HfZrVN3 [Imm2], (010) surface, 4.4 Å film | PBEsol | surface energy σ 1.46 J/m2
Ta-Nb compound Ta₃Nb₄ [#139], (110) face, 11.6-Å-thick slab | SevenNet-l3i5 (machine-learned potential) | surface energy σ 1.92 J/m2
Sr-Y-In compound SrY₄In₅ [#123], (110) face, 8.0-Å-thick slab | PBEsol | surface energy σ 0.91 J/m2
Mn-Cu-Ga compound MnCuGa [#189], (101̄0) face, 14.1-Å-thick slab | r2SCAN | surface energy σ 1.34 J/m2
CoPTe [Pca21], (010) surface, 5.8 Å film | r2SCAN | surface energy σ 0.57 J/m2
TaNb2Mo3 [Cmm2], (100) surface, 9.6 Å film | HISS (remark: doubtful: it includes the strain energy of another functional's geometry) | surface energy σ 3.42 J/m2
Sc3GeS2 [Immm], (001) surface, 11.2 Å film | HSE06 (remark: doubtful: it includes the strain energy of another functional's geometry) | surface energy σ 1.09 J/m2
molybdenum chromium ruthenium nitride (Mo₂CrRuN₄) [#156], (112̄0) face, 5.6-Å-thick slab | PBEsol | surface energy σ 2.27 J/m2
Zr-Nb-In compound Zr₂NbIn [#123], (110) face, 5.0-Å-thick slab | HSE12s+SOC (remark: doubtful: it includes the strain energy of another functional's geometry) | surface energy σ 1.73 J/m2
Ca2CdSb2 [Pnma], (010) surface, 4.6 Å film | SevenNet-0 (machine-learned potential) | surface energy σ 0.56 J/m2
Sr-Zn-Rh-Sn compound SrZnRhSn₂ [#129], (100) face, 6.9-Å-thick slab | MACE-MPA-0 (machine-learned potential) | surface energy σ 0.72 J/m2
Mg-Pd-Ni compound Mg₅Pd₄Ni [#123], (101) face, 11.8-Å-thick slab | r2SCAN | surface energy σ 1.59 J/m2
Ni-Cu-Al compound Ni₂CuAl₄ [#166], (101̄1) face, 10.4-Å-thick slab | PBEsol | surface energy σ 1.97 J/m2
Na2HgF4 [C2/m], (001) surface, 15.3 Å film | PBEsol | surface energy σ 0.24 J/m2
Pd2Cu7 [P-31m], (10-10) surface, 7.8 Å film | r2SCAN | surface energy σ 1.75 J/m2
Cs₂VOF₅ (100) [#107], 6.2-Å-thick slab | AM05 | surface energy σ 0.12 J/m2
Ba-Rh-Ag-In compound BaRhAg₂In₄ [#166], (112̄0) face, 9.2-Å-thick slab | PBEsol | surface energy σ 0.72 J/m2
Hf-Ir-In compound HfIr₂In [#139], (100) face, 8.6-Å-thick slab | optB88-vdW (remark: doubtful: it includes the strain energy of another functional's geometry) | surface energy σ 2.03 J/m2
BaTeO₄ (001) [#14], 13.5-Å-thick slab | SevenNet-l3i5+D3(BJ) (machine-learned potential) | surface energy σ 0.58 J/m2
fcc Pt (311), 9.5-Å-thick slab | HSE06 (remark: doubtful: it includes the strain energy of another functional's geometry) | surface energy σ 1.91 J/m2; vs measured: Pt (Fm-3m): mean surface energy 2.28 J/m² (polycrystal)
Sc-Ta-Co-Bi compound ScTaCo₂Bi₂ [#31], (100) face, 4.3-Å-thick slab | PBEsol | surface energy σ 1.51 J/m2
tantalum titanium oxide (TaTi₂O₆) [#136], (001) face, 4.5-Å-thick slab | HSE06 (remark: doubtful: it includes the strain energy of another functional's geometry) | surface energy σ 1.60 J/m2
chalcopyrite BeGeN₂ (110), 5.9-Å-thick slab | LDA (remark: doubtful: it includes the strain energy of another functional's geometry) | surface energy σ 2.69 J/m2
yttrium scandium antimonide (YScSb₂) [#59], (010) face, 12.0-Å-thick slab | PET-MAD-S 1.6 (machine-learned potential) | surface energy σ 0.57 J/m2